Calculated properties

We ran ωB97M-V//PBE0-D3(BJ) on the gas-phase reaction SnH3(OMe) → SnH4 + HCHO (remark: not checked against measurements) and found that its ΔrH(298 K) is 96.4 kJ mol⁻¹, its reaction free energy at 298 K and 1 bar is 59 kJ mol⁻¹, its reaction free energy at 500 K and 1 bar is 33 kJ mol⁻¹ and its reaction free energy at 700 K and 1 bar is 7 kJ mol⁻¹.